1. ZrTi3S6O2 in Amm2, No. 38: PBE+U (remark: doubtful: the cell and its end members may not have kept one structure) alloy formation enthalpy from the Cmmm parent compounds ZrTi3O8 and ZrTi3S8 87.25 meV atom⁻¹
2. FeI2 in P-3m1, No. 164, atomically thin sheet, 3-layer: rev-vdW-DF2 (remark: not the ground state) workfunction 5.1 eV
3. Zr4Ru2N in Fd-3m, No. 227, titanium incorporated on the zirconium sublattice (6-fold site), 1-in-16 replacement: GGA-PBEsol ΔE_sub -0.4 eV
4. ZrCuSiAs in P4/nmm, Sn substituting for As, 1 in 8: GGA-PBEsol D(E) averaged from about 0.4 eV below to about 0.4 eV above EF 0.215 states/eV per atom